We ran RPBE on a single Ir adatom on Mo(110) under 3% of biaxial compression (remark: not checked against measurements) and found that its hopping barrier along the easiest diffusion direction is 0.766 eV.
When a shorted capacitor of wurtzite AlN (0001) between N-ended MoN(0001) electrodes (8 cation planes thick, NiAs-type MoN strained to fit the film, abrupt single-domain model, at the interface that the polarization points away from) is calculated with r2SCAN+rVV10 (remark: not checked against measurements; an electrode reconstructed), the film–electrode spacing, measured from the outermost cations to the first electrode plane is 2.02 Å, the buckling of the first electrode layer is 0.15 Å, the σ_Bader (electrode half next to the interface) is -2.49 e/nm², the average Bader charge of the film's outermost N atoms is -1.60 e and the furthest extent of the film's nitrogen beyond its last cation layer towards the electrode is 0.62 Å.
We ran LDA on r2SCAN+rVV10 geometries on a Pca2_1 Hf₀.₅Zr₀.₅O₂ (111) slab in vacuum (5 cation layers) (polar axis c, Hf and Zr in alternate planes, with 4 × (O added as a peroxide) on each face per 45 Å² cell) (remark: not checked against measurements; includes the effect of the field from its faces' net charge) and found that its surface excess energy per unit area relative to the parent crystal and gaseous O₂ at 0 K, averaged over both sides is 1.673 J/m^2, its relative energy (references: bulk monoclinic P21/c and free O₂, 0 K) is 517.2 meV per cation and its adsorption energy per O atom as peroxide, relative to the bare film and O₂ (negative if favorable) is 0.058 eV.
When interstitial Cr in zinc-blende AlP in F-43m is calculated with HSE06 (remark: a lower state may be missing; a charge may not be stable; a further charge may be stable; this method missed its lab check), the highest stable defect charge state is 2 e.
We ran optB88-vdW//rev-vdW-DF2 on a (110)-oriented surface of Mo₃Al in Pm3̄n (outer planes as cut: Al2/Mo2/Mo2/Mo2 at depths of 0.0/0.9/1.8/2.6 Å) (remark: not checked against measurements) and found that its E_vac − EF is 4.38 eV.
When WNi4 in I4/m (r2SCAN structure) is calculated with PBEsol + Boltzmann transport with a constant mean free path (remark: the same calculation in r2SCAN missed its lab check), the Hall carrier density at 295 K from the absolute value of the average Hall coefficient is 6.99 ×10²² cm⁻³ and the Hall-effect mobility at 295 K per nm of carrier mean free path is 0.747 cm²/Vs.
When BiPtSe in P2₁3 (r2SCAN structure) is calculated with r2SCAN with spin–orbit coupling + Boltzmann transport with a constant relaxation time (remark: the same calculation in r2SCAN missed its lab check on Hall coefficients for a constant mean free path; the mean Hall coefficient's sign depends on the scattering that is assumed), the ordinary Hall coefficient R0 in the weak-field limit at 295 K (negative for electron-like carriers) is -4.95 ×10⁻¹⁰ m³/C.
When the A step (close-packed, with a square microfacet) on the (111) surface of CoSi2 (fluorite structure, unreconstructed, terrace ending in a whole Si-Co-Si layer, one layer high, from the vicinal (113) surface with terraces 5.4 Å wide, lowest-energy edge termination in PBEsol at midway chemical potentials, whose least coordinated atom is Si with 5 neighbours, with 1 more Si atom per period than the crystal and its terraces would have) is calculated with r2SCAN+rVV10 on rescaled PBEsol geometries (remark: such dipoles came out smaller than the few measured ones), the step dipole moment per repeat unit (positive when it reduces the work function) is 0.294 D.
When gas-phase fragmentation of the MgI(NH₂)⁻ anion to MgI⁻ and neutral NH₂ is calculated with ωB97M-V//ωB97X-D3(BJ) (remark: not checked against measurements), the ΔE of dissociation at 0 K is 2.42 eV.
We ran r2SCAN+rVV10 on a ferroelectric Pca2_1 ZrO₂(001) film sandwiched between Ti(0001) electrodes under short-circuit conditions (8 cation planes thick, hcp Ti strained to fit the film, abrupt single-domain model, polarization counted from cubic fluorite) (remark: this method missed its lab check; includes any change in the interface's bonding) and found that its change in electron Schottky barrier height on polarization reversal (P away from minus toward the electrode) is 0.08 eV, its electron barrier for polarization away from the electrode minus that for polarization toward it, with the difference scaled to a thick film is 0.09 eV and its screening length λ_eff is 0.007 Å.
When the gas-phase dissociative ionization e⁻ + Nb(NtBu)H3 → Nb(NtBu)H2 + H⁺ + 2 e⁻ is calculated with CCSD(T)//ωB97X-D3(BJ) (remark: not checked against measurements; some of this molecule's thresholds have a large triples correction), the 0 K thermochemical threshold energy is 16.68 eV.
We ran r2SCAN+rVV10 on GaAs(110), with one OH on each top Ga and one H on each top As (remark: the surface is metastable, as it has a lower form; a thin slab's edges, which may be those of its other face) and found that its valence band maximum relative to vacuum is -5.19 eV and its CBM energy relative to vacuum is -3.52 eV.